Calculated properties

| Crystal | Space group | Theory | Weight gain in the first step of nickel uptake [%] |
|---|---|---|---|
| tetragonal Ba3GaO5 | I4/mcm | DFT-r2SCAN | 3.5 |
| orthorhombic Ir2HfSi | Cmcm | DFT-r2SCAN | 5.5 |
| monoclinic Hf5O2 | C2/c | DFT-r2SCAN | 25.4 |
| rutile NbO2 | - | DFT-r2SCAN | 40.5 |